Calculated properties

At the r²SCAN level, AlFe2 (#164) shows a ΔH_f of -0.2 eV per atom.

At the r²SCAN level, Hf3GeN (#63) shows a ΔH_f of -1.2 eV per atom.

At the r²SCAN level, B1 silicon carbide (wavelength: 633, thickness: 10) shows an a* value of -1, a b* color value (+ yellow, − blue) of -4, a C* of 4, a solar absorptance of a flat surface of 73 %, a visible light transmission (VLT) at 10 nm film thickness of 81 % and a spectral width of the hyperbolic region of 0.00 eV.

At the r²SCAN level, TiZnCs2O4 (#4) shows a modulus of rigidity of 22 GPa and an elastic modulus of 56 GPa.

According to Boltzmann equation in PET-MAD, on a structure that the potential relaxed and DFT didn't, LiTiRhSi (F-43m) (temperature: 300) has an off-diagonal share of the lattice thermal conductivity at 300 K in an MLIP-based BTE calculation of 2.00 %, a relative contribution of four-phonon processes to the scattering of heat-carrying modes at 300 K, from the Boltzmann transport equation with a machine-learned potential of 4.0 %, a phonon mean free path at 50% cumulative lattice thermal conductivity at 300 K (BTE, machine-learning potential) of 37.3 nm, a lattice contribution to the a-axis thermal conductivity at 300 K (MLFF + BTE) of 11.06 W/m-K, a lattice thermal conductivity along the b axis at 300 K from the Boltzmann transport equation with a machine-learning potential of 11.06 W/m-K and a c-axis phonon thermal conductivity κ_ph at T = 300 K (Boltzmann transport equation, MLFF) of 11.06 W/m-K.

According to r²SCAN, the (100) facet of HgCu2SiTe4 (#82) has a γ_surf of 0.4 J/m^2.

According to r²SCAN, LiInO2 (Pna21) (remark: without LO-TO splitting) has a highest optical phonon frequency at Γ of 623 cm^-1.

At the Boltzmann equation in PET-OMat, on a structure that the potential relaxed and DFT didn't level, Ni5Mg6O12 (#152) (temperature: 300) shows a mean phonon thermal conductivity κ_ph at 300 K from the Peierls-Boltzmann equation with a learned interatomic potential of 5.19 W/m-K, a κ_L along the highest-κ_L direction (BTE, MLIP, 300 K) of 5.41 W/m-K, a lattice contribution to the thermal conductivity at 300 K, minimized over direction (Boltzmann equation, ML interatomic potential) of 4.75 W/m-K, a ratio of maximum to minimum directional lattice thermal conductivity at 300 K from the Boltzmann transport equation with a machine learning interatomic potential of 1.14, a direction-averaged LTC in the isotopically pure limit at 300 K (MLP-based phonon BTE) of 5.25 W/m-K and an average phonon broadening relative to mode frequency at 300 K from the BTE with a machine-learning force field of 2.56 %.

At the r2SCAN+U level, Cu3Co2GaO6 (P63/mcm) shows a bulk elastic modulus of 190 GPa.

At the r2SCAN+rVV10 level, the (100) facet of In5RbTe8 (#119) shows a γ_surf of 0.4 J/m^2.

At the r²SCAN level, SnGe4Si3 (#121) (temperature: 300) shows a max. principal κ_L (300 K, BTE, r2SCAN) of 40.86 W/m-K, a directionally averaged lattice thermal conductivity κ_l at 300 K for a monoisotopic composition (Peierls–Boltzmann equation, r2SCAN) of 46.42 W/m-K, a relative weight of four-phonon processes in the scattering of heat-conducting phonons at 300 K (r2SCAN Boltzmann transport) of 8.0 %, a Λ_50 at 300 K (phonon BTE, r2SCAN) of 485.5 nm, a lattice thermal conductivity κ_a at 300 K from r2SCAN BTE calculations of 40.86 W/m-K and a lattice contribution to the thermal conductivity along b at 300 K (Boltzmann transport, r2SCAN meta-GGA) of 40.86 W/m-K.

At the HSE level, ZnHgCs4P2 (#166) shows a theoretical smallest valence-to-conduction band separation at the same k-point of 1.96 eV, a theoretical band-gap energy (incl. SOC) of 1.60 eV, a density ρ of 4.51 g/cm³ and a decomposition energy ΔE_d (compound minus competing phases) of 52 meV atom⁻¹.

According to r²SCAN, Ag4CaBa (#191) (spin-orbit: if heavy) has a r2SCAN resistivity of a square wire of width 8 nm at 300 K, including any spin-orbit correction of 24.0 micro-ohm cm.

According to r2SCAN+rVV10, TlMn3AuTe4 (Ima2) has a net magnetic moment μ of 0.0 Bohr magnetons per atom.

At the r2SCAN+U level, copper niobate (CuNb2O6) (#16) shows a density ρ of 5.35 g/cm³ and a decomposition energy ΔE_d (compound minus competing phases) of 13 meV atom⁻¹. When CuNb2O6 (phase not stated) is measured, the density is 5.6 g/cm³.

According to r²SCAN, HfMo (Pm-3m) has a modulus of rigidity of 33 GPa and an elastic modulus of 92 GPa.

According to r2SCAN, with independent particles, MoGaO2 (#13) has an imaginary part of the film's refractive index at 193 nm of 0.97, a Re(ñ) of the film at 193 nm of 2.27 and a thickness for OD 3 at 193 nm of 107 nm.

At the a photodiode's simulation (drift-diffusion, with HSE06's gap and AMSET on r2SCAN's bands) level, InSc3O6 (#206) (wavelength: 193, thickness: 1200, diameter: 40, bias: 3, gap: HSE06, bands: semilocal) shows a photodiode cut-off frequency of 16.53 GHz, a quantum efficiency at a wavelength of 193 nm of 100 %, an efficiency-bandwidth product of 16.53 GHz and a saturation photocurrent density of 2820.8 A/cm².

According to r²SCAN, YNa4Sb3Se8 (#166) has a density ρ of 4.73 g/cm³, a decomposition energy ΔE_d (compound minus competing phases) of 25 meV atom⁻¹ and a crystal binding energy relative to isolated atoms of 3.31 eV per atom.

According to SCAN, Nb3ScO6 (#182) has a density ρ of 5.80 g/cm³.

At the HSE level, Ca12Se3F20 (C2/m) shows a theoretical E_gap of 1.3 eV.

At the r²SCAN level, GaY2P (#63) shows a bulk elastic modulus of 79 GPa.

According to HSE, GaTlP2 (#122) has a net magnetic moment μ of 0.0 Bohr magnetons per atom.

According to HSE, Al6Cu5LiSi11P20Se4 (#1) has a theoretical E_gap of 2.0 eV.

According to GGA-PBEsol, In3Li2Ge3 (#164) has a net magnetic moment μ of 0.0 Bohr magnetons per atom.

At the r2SCAN+U level, FeTlO2 (#19) shows a largest atomic magnetic moment of 3.68 Bohr magnetons, a magnetization of 0.00 T and an energy by which FM order is favored over the best competing order of -313 meV per magnetic atom.

At the r²SCAN level, Ti5B4C3 (#164) shows a ΔH_f of -1.0 eV per atom.

According to r²SCAN, LiBa2UO4N (Cmme) has a highest Γ-point phonon frequency without LO–TO splitting of 819 cm^-1, a strength of the most intense infrared absorption line normalised to the summed strength of all lines of 42 %, an integrated intensity of the strongest infrared band of 4470 km/mol per formula unit, a volume-normalized sum of all IR mode intensities of 71.42 km/mol per Å³ and a strongest IR peak wavenumber of 590 cm^-1.

At the r²SCAN level, the (0001) facet of Sn2Co3Ge (#191) shows a γ_surf of 1.1 J/m^2.

At the r²SCAN level, the (11-20) surface of BaNiO3 (P63cm) (no spin) shows a γ_surf of 0.7 J/m^2.

At the r²SCAN level, the (100) facet of BeOsGe (#43) shows a vacuum work function of 4.8 eV.

At the Boltzmann equation in r2SCAN+rVV10 level, Si2AsP (R3m) (temperature: 300) shows a direction-averaged lattice contribution to the thermal conductivity at 300 K from Boltzmann transport theory at the r2SCAN level of 63.42 W/m-K, a lattice contribution to the thermal conductivity along the least conducting axis at 300 K, calculated by solving the BTE with the r²SCAN functional of 3.86 W/m-K, a r2SCAN+rVV10 anisotropy ratio (max/min) of the lattice thermal conductivity at 300 K of 24.2, a mean relative phonon linewidth at 300 K (dispersion-corrected r2SCAN) of 0.4 % and a fractional contribution of intermode tunnelling to κ_ph at T = 300 K from the phonon Boltzmann equation in r2SCAN of 0.05 %.